Crystal, System, Functional, Transition-state energy relative to the gas-phase reactant [eV], "Transition-state energy relative to that on the clean surface, both referenced to the gas phase [eV]"
reaction Mo((CH3)3CN)2(N(CH3)2)2* → Mo((CH3)3CN)2(N(CH3)2)* + N(CH3)2* on Mo(321) precovered with 1.8 (CH3)3CN per nm², slab cell with a surface area of 1.67 nm², RPBE//rev-vdW-DF2, 2.16, 2.34